Calculated properties

La2Zn2SbAsO2 (P2/m); HSE; calculated Eg (with SOC) 1.12 eV; formation energy ΔEcp relative to the most competing phases 62 meV/atom
Y23Al8RhO48 (P1); HSE; calculated Eg (with SOC) 3.67 eV
NaZn6Al17Te32 (P-4, tetragonal); HSE; calculated Eg (with SOC) 2.20 eV; D_calc 4.66 g cm⁻³; formation energy ΔEcp relative to the most competing phases 13 meV/atom
IrTa7Nb7ReO40 (P1, triclinic); r2SCANh; calculated Eg (with SOC) 1.81 eV; D_calc 4.92 g cm⁻³; formation energy ΔEcp relative to the most competing phases 92 meV/atom
KLi3In4Te8 (P-4, tetragonal); HSE; calculated Eg (with SOC) 1.86 eV
CaIn2P2 (R-3m, rhombohedral); HSE06+D3; calculated Eg (with SOC) 1.23 eV; formation energy ΔEcp relative to the most competing phases -49 meV/atom
Mg7Ga8SiSe12S8 (P3m1, trigonal); HSE06+D3; calculated Eg (with SOC) 0.41 eV; D_calc 4.27 g cm⁻³; formation energy ΔEcp relative to the most competing phases 54 meV/atom
Ba8BiV15O40(SeO3)8 (Pm, monoclinic); HSE; calculated Eg (with SOC) 2.91 eV